Mo adsorbed on free-standing single-layer 2H-MoTe$_2$ by rev-vdW-DF2 (remark: the same atoms are lower as another defect; not checked against measurements) -> formation energy when neutral (from bcc Mo) 5.56 eV, formation energy when neutral (Mo-rich) 5.56 eV, formation energy when neutral (Te-rich) 6.09 eV
the gas-phase dissociative ionization e⁻ + TaF2Cl3 → TaF2Cl2 + Cl⁺ + 2 e⁻ by B2GP-PLYP-D3(BJ)//ωB97X-D3(BJ) (remark: not checked against measurements) -> thermochemical threshold energy at 0 K 16.97 eV
SiO$_2$(101) surface (α-cristobalite) bearing 4.9 OH/nm² as single silanols, reaction O-HfCl3* + H2Se → O-HfCl2(SeH)* + HCl (co-reactant's ligand exchange; following O-H* + HfCl4 → O-HfCl3* + HCl; the grafted Hf is bonded to one O and one OH of the surface), 1.63 nm² cell by transition-state theory on HSE06-D3(BJ)//r2SCAN+rVV10 (remark: r2SCAN+rVV10 missed its lab check on barriers; a lower path may exist; the products lie above the transition state) -> log10 of the rate constant of crossing the barrier in s⁻¹ (from the adsorbed state, 300 °C) 4.5, log10 of the rate constant of crossing the barrier in s⁻¹ (from the adsorbed state, 400 °C) 5.6
Ti(CH3CH(CH3)OH)(CH3CH(CH3)O)3(NH) adsorbed on N/Ti-terminated TiN(100) by rev-vdW-DF2 -> shortest bond from adsorbate Ti to surface N 2.13 Å, shortest bond from adsorbate Ti to surface Ti 2.88 Å, shortest bond from adsorbate O to surface Ti 2.08 Å, shortest bond from adsorbate N to surface Ti 2.05 Å, longest C-C bond length within the adsorbate 1.53 Å, longest Ti-O bond length within the adsorbate 2.52 Å
clean W(110) surface, reaction CHO2* → CHO* + O* at a full inhibitor layer of HCOOH (bound by HCOOH → CHO2* + ½ H2; 7.4 per nm²), 1.48 nm² cell by transition-state theory on optB88-vdW//r2SCAN+rVV10 (remark: r2SCAN+rVV10 missed its lab check on layers' densities and losses; a higher saddle may lie on the way; with estimated vibrations) -> log10 of the rate constant of the forward reaction in s⁻¹ (250 °C) -2.6
free pair of neutral phosphorus and arsenic atoms, lowest electronic state found, head-on collision, by centre-of-mass energy by scalar-relativistic ωB97M-V (remark: not checked against measurements) -> distance of closest approach (at 1000 eV) 0.4989 Å, distance of closest approach (at 3000 eV) 0.3287 Å
gaseous GeH3Me by PBE0-D3(BJ) -> dipole moment 0.72 D, HOMO energy -8.91 eV, calculated HOMO-LUMO gap 8.70 eV, zero-point energy 156.2 kJ/mol, standard entropy at 298 K 269 J/(mol K), harmonic wavenumber of the strongest infrared band 2141 cm-1
clean Rh(111) surface, intact adsorbed NbCl5, coverage 1.01 per nm² by r2SCAN on r2SCAN+rVV10 geometries (remark: at best metastable, as a reacted form is lower) -> work function with the adsorbate 5.63 eV
SiO2 on Si(001) under 1.5% biaxial tension, O atom (bonded to 2 Si at 1.56 to 1.75 Å with an angle of 161°; 2.3 Å from the defect's centre; 4.9 Å into the amorphous SiO2 from the interface) at interstitial H (charge -1; 5.3 Å into the amorphous SiO2 from the interface) in a stack by HSE06 ΔSCF (remark: atoms' shifts narrowly missed their lab check; one small model of the interface) -> core-level O 1s binding-energy shift (relative to the mean line inside the amorphous SiO2 without the defect) -2.67 eV
an O vacancy in amorphous InGaZnO4, mean over O sites bonded to 2 In + 2 Zn by DFT (r2SCAN) (remark: a learned potential made the glass; not checked against measurements) -> energy relative to the average O site (charge +2) -0.16 eV
amorphous indium gallium zinc oxide with an atomic ratio of In:Ga:Zn = 1:2:1, In atom (neighbours O at 2.08, 2.14, 2.19, 2.21 and 2.35 Å; nearest metal Ga at 2.98 Å; 2.35 Å from the defect) at an O vacancy (charge +1; the missing O was bonded to 1 In, 2 Ga and 1 Zn; nearest metals Ga at 1.9 Å, Zn at 2.0 Å, In at 2.3 Å, Ga at 2.5 Å and Ga at 3.1 Å) by DFT (r2SCAN) (remark: a learned potential made the glass; this form is never the stable one in HSE06) -> net s spin on the atom (in its PAW sphere) 0.015 electrons, net p spin on the atom (in its PAW sphere) 0.012 electrons, net d spin on the atom (in its PAW sphere) 0.004 electrons
third transition state in the aqueous cleavage of the Ti-O bond of Ti(OH)3-OTi(OH)3 (a cluster model of TiO2) by two HF, 3 further explicit waters, etchant at 1 mol/L, its parts already together, a path on which the metal first binds the new group; at this point: Ti-F forms and 2 H transfers by ωB97M-V/SMD//B3LYP-D4 -> Ti-O Wiberg bond order (bond to the leaving group) 1.02, intrinsic atomic orbital charge on the central Ti 1.56 e, intrinsic atomic orbital charge on the leaving O -0.75 e, Ti-F Wiberg bond order (forming bond) 0.06
Hf$_{0.5}$Zr$_{0.5}$O$_2$:Yb (Pca2₁, 12.5% cation-site substitution, 3.12% of O sites vacant for charge balance), stress-free, one quasi-random Hf14Zr14Yb4O62 cell, uniform polarization reversal with oxygen crossing the cation planes, through Pbcm by DFT (LDA) (remark: not checked against measurements) -> switching barrier 166.8 meV per formula unit, energy of the reversed state relative to the start, with the dopants left in place 16.4 meV per formula unit, spontaneous polarization (half the charge switched along c) 75.4 μC/cm²
bond-breaking step MoO$_2$Br$_2$* → MoOBr$_2$* + O* on bromine-precovered molybdenum (110), 3.6 Br nm⁻², 1.12 nm² cell by rev-vdW-DF2 (remark: this method missed its lab check on clean surfaces' barriers; the layer rearranges into a higher form than its reference, and a lower one may exist; it may split as it lands) -> activation barrier from the adsorbed reactant 0.72 eV
Zn-for-In substitution in a freestanding monolayer of InSe by dielectric-dependent range-separated hybrid r2SCAN -> highest stable charge 1 e, lowest stable charge -1 e
calcium difluoride (Fm$\bar{3}$m, No. 225), B replacing F (BF) by DD-RSH-CAM (remark: a charge may not be stable; the host's gap may be too wide) -> transition level above valence band (+2/+1) 9.41 eV, transition level below conduction band (+2/+1) 3.93 eV, transition level above valence band (+1/0) 9.42 eV, transition level below conduction band (+1/0) 3.93 eV
Hf$_{0.5}$Zr$_{0.5}$O$_2$ in the tetragonal P42/nmc structure with Gd replacing 12.5% of the cations, charge-balanced by vacancies on 3.12% of the O sites, clamped to the polar phase's (001) plane at +2% biaxial strain, in its own lowest orientation, one quasi-random Hf14Zr14Gd4O62 cell by DFT (PBEsol) (remark: the same calculation in r2SCAN+rVV10 missed its lab check; the tetragonal cell is distorted, and is tetragonal only on average) -> mean static permittivity (at fixed strain) 31.1, static permittivity normal to the film (at fixed strain, with its fourfold axis in the film's plane) 32.4, lowest principal static permittivity (at fixed strain) 25.3, middle principal static permittivity (at fixed strain) 30.8, highest principal static permittivity (at fixed strain) 37.2
gaseous SiCl(OMe)3, name: chlorotrimethoxysilane by binary-encounter-Bethe (BEB) theory on Hartree-Fock orbitals with an ωB97M-V threshold (remark: not checked against measurements) -> peak total electron-impact ionization cross section 17.8 Å², electron energy at the peak of the ionization cross section 84 eV
gaseous Si(OH)2(OEt)⁻, singlet, anion of: ethoxodihydroxosilicon by ωB97X-D3(BJ) -> Hirshfeld charge on the Si atom -0.03 e, Hirshfeld charge on each hydroxo ligand -0.28 e, Hirshfeld charge on the ethoxo ligand -0.39 e
gas-phase reaction Fe(Me-amd)3 + H2O → Fe(OH)(Me-amd)2 + HMe-amd, Me-amd: N,N'-dimethylacetamidinato by transition-state theory on ωB97M-V//PBE0-D3(BJ) (remark: not checked against measurements; the saddle lies below the separated products; a ground state's spin is unsure; the barrier from the reactants' complex may be much higher) -> log10 of the rate per molecule in s⁻¹ under 100 Pa of the co-reactant (200 °C) -0.2, log10 of the rate per molecule in s⁻¹ under 100 Pa of the co-reactant (300 °C) 0.0, log10 of the rate per molecule in s⁻¹ under 100 Pa of the co-reactant (400 °C) 0.2
surface reaction SiH$_2$I* → SiHI* + H* on the Si-terminated MnP-type RhSi(011) surface (axes b < a < c) by rev-vdW-DF2 -> Si-H distance in the transition state (breaking bond) 2.39 Å, magnitude of the transition state's imaginary frequency (rigid slab) 446 cm-1, net Bader charge on the adsorbate in the transition state 0.34 e, zero-point correction to the forward barrier -0.07 eV
Ge–Sn oxidation by H$_2$O$_2$(aq) in GeSn modeled as the Ge(OH)$_3$-SnH$_3$ cluster, 3 further explicit waters, etchant at 1 mol/L, multistep oxidation by ωB97M-V/SMD//B3LYP-D4 (remark: this method missed its lab check) -> electronic energy of the reactant complex relative to the separated reactants -42.8 kJ/mol, electronic energy of the first transition state relative to the separated reactants (Ge-O forms and 3 H transfers) 30.0 kJ/mol, electronic energy of the intermediate relative to the separated reactants (adduct) -17.3 kJ/mol, electronic energy of the product complex relative to the separated reactants -407.5 kJ/mol
SiHN(CH$_3$)$_2$* → N(CH$_3$)$_2$* + SiH* on Si-terminated Mo$_3$Si(110) by r2SCAN+rVV10//rev-vdW-DF2 (remark: the same calculation in rev-vdW-DF2 missed its lab check) -> activation barrier from the adsorbed reactant 0.50 eV
monoclinic ZrO$_2$ (P21/c) alloyed with Ti at 12.5% of the metal sites, clamped to the polar phase's (111) plane at 0% biaxial strain, in its own lowest orientation, one quasi-random Zr28Ti4O64 cell by DFT (r2SCAN) (remark: not checked against measurements; the monoclinic phase is strongly distorted) -> mean static permittivity (at fixed strain) 31.4, static permittivity normal to the film (at fixed strain, with its long axis at about 55° to the film's normal, its twofold axis at about 55° to the film's normal and the normal within its acute angle) 28.4, mean optical permittivity 5.02, lowest principal static permittivity (at fixed strain) 18.9, middle principal static permittivity (at fixed strain) 32.1, highest principal static permittivity (at fixed strain) 43.1
Al$_7$BN$_8$ (Cm, No. 8), interstitial As atom (As$_{\mathrm{i}}$), an ordered alloy by DFT (r2SCAN) -> Bader charge of the As atom (defect charge +3) 1.40 e, Bader charge of the As atom (defect charge +2) 0.93 e, Bader charge of the As atom (defect charge +1) 0.62 e, Bader charge of the As atom (defect charge 0) -0.07 e, Bader charge of the As atom (defect charge -1) -0.61 e, Bader charge of the As atom (defect charge -2) -0.93 e
S substituting for Ti at the metastable form of the coincidence interface of C54 TiSi2(001) with N-terminated wurtzite AlN(000-1), substituting on the most compressed Ti site, one solute atom per 0.79 nm², matched at 4:9 surface cells, rotated by 0.1°, AlN strained by 2.5% and 1.9%, with a the shortest axis and c the longest by DFT (r2SCAN) (remark: not checked against measurements; an idealized interface, with no sites tried inside the AlN; the clean interface may be only metastable; the solute relaxes over 1 Å off that site) -> segregation energy from a substitutional site in bulk TiSi2 (negative if bound) -2.05 eV
reactant complex (RC) for the ligand-exchange reaction ZrCl$_4$ + SiH(CH$_3$)$_3$ → ZrHCl$_3$ + SiCl(CH$_3$)$_3$ in the gas phase, singlet by PW6B95-D3(BJ)//ωB97X-D3(BJ) (remark: not checked against measurements) -> enthalpy at 298 K relative to the separated reactants -32.4 kJ/mol
gas-phase reaction Sn(OAc)2 → Sn(OAc) + OAc by a collision-limit estimate on ωB97M(2)//PBE0-D3(BJ) (remark: not checked against measurements) -> log10 of an upper bound on the high-pressure rate constant in s⁻¹ (200 °C) -25.9, log10 of an upper bound on the high-pressure rate constant in s⁻¹ (300 °C) -17.9, log10 of an upper bound on the high-pressure rate constant in s⁻¹ (400 °C) -12.4
O$_2$ interstitial in amorphous In-Ga oxide with a cation ratio of In:Ga = 1:2, at a site beside a void where it rests at charge 0 as a triplet O2 molecule, with O bonded to no metal, and O bonded to no metal by hybrid DFT (HSE06) (remark: a learned potential made the glass; not checked against measurements, and a related check on crystals missed; one site in one model) -> transition level below conduction band (0/-2) 0.95 eV, transition level below conduction band (0/-1) 1.12 eV, transition level below conduction band (-1/-2) 0.78 eV
formation of H$_2$O and SiH(OH)(SiH$_3$)(OSiH$_3$) from H$_2$O$_2$ and SiH(OH)(SiH$_3$)$_2$ in aqueous solution, undissociated molecules at 1 mol/L in pure water, no explicit solvent by ωB97M-V/C-PCM//B3LYP-D4 (remark: checked against only a few measurements) -> Gibbs energy of reaction at 25 °C -529.4 kJ/mol
tetragonal (P42/nmc) Hf0.5Zr0.5O2 with Co on 3.12% of the cation sites and compensating vacancies on 1.56% of the O sites, stress-free, one quasi-random Zr16Hf15CoO63 cell by hybrid DFT (HSE06) (remark: not checked against measurements; the cell is held, and may deform if free) -> mean optical permittivity 4.56
gaseous Ge(NH2), name: amidogermanium by binary-encounter-Bethe (BEB) theory on Hartree-Fock orbitals with an ωB97M-V threshold (remark: not checked against measurements) -> total electron-impact ionization cross section at 50 eV 6.75 Å², total electron-impact ionization cross section at 70 eV 6.70 Å², total electron-impact ionization cross section at 100 eV 6.21 Å², total electron-impact ionization cross section at 200 eV 4.63 Å², total electron-impact ionization cross section at 500 eV 2.60 Å², total electron-impact ionization cross section at 1000 eV 1.55 Å²